Computed values

Calculations on In15SnSi7O36(PO4) [#6] with r2SCANh yield a total magnetic moment per atom of 0.00 Bohr magnetons per atom. With r2SCAN, we obtain for the (20-1) surface of Sc3C2 [C2/m] a γ_surf of 1.47 J m⁻². Calculations on BaCaY2F10 [#139] with G0W0@r2SCAN yield a computed QP gap at the G0W0 level of 10.89 eV. Calculations on ordered Hg0.25Zn0.75Te [#121] with r2SCAN yield a mass per unit volume of 6.25 g cm⁻³, an energy relative to competing phases of 6 meV per atom and an atomisation energy per atom of 2.21 eV per atom. Calculations on the (0001) surface of CaHf2ZrN4 [#194] with r2SCAN yield a γ_surf of 1.86 J m⁻². With r2SCAN+rVV10, we obtain for ordered As2Se1.5S1.5 [#8] a total magnetic moment per atom of 0.00 Bohr magnetons per atom. Calculations on yttrium metaborate [#2] with r2SCAN+rVV10 yield a computed smallest direct gap of 6.20 eV. With the study of a defect (r2SCAN+rVV10, against HSE06's band edges), we obtain for the Si(As) defect in MgGa2SnAs4 [#121] a defect formation energy E_f (E_F at midgap, most favorable chemical potentials) of 1.47 eV. Calculations on PdSiSe [#29] with r2SCAN yield an optical dielectric constant calculated with r2SCAN of 21.68. With HSE06, we obtain for Cs2HfO3 [#63] a computed smallest direct gap of 5.45 eV and a computed band gap including spin-orbit coupling of 5.41 eV. With r2SCAN, we obtain for Sc3B5Bi [#164] a total magnetic moment per atom of 0.00 Bohr magnetons per atom. With r2SCAN, we obtain for Ag3Al5S9 [#9] an optical dielectric constant calculated with r2SCAN of 5.17.